Simulation summary

Formula	Symmetry	System	Method	Remark	Result
Si2CGe	P-4m2	(100) surface, slab thickness = 12.2 Å	PBE+D3(BJ)	-	electron work function 4.27 eV
cadmium sulfide	-	thin (11-20)-oriented layer, about 8 Å thick, with selenium in place of the outermost sulfur	GGA-PBEsol	-	E_vac − E_VBM 5.96 eV
MoW2NbSe8	Pmm2	sulfur substitutional on selenium (S_Se) (next to 2 Mo and 1 W), substituted fraction x = 1/16	GGA-PBE	doubtful	electronic density of states near the Fermi level (within about 0.4 eV) 0.264 states/eV per atom
Hf2TiNiSi8	Pm	neutral Hf interstitial, 24-atom cell	GGA-PBE	-	electronic density of states near the Fermi level (within about 0.4 eV) 0.385 states/eV per atom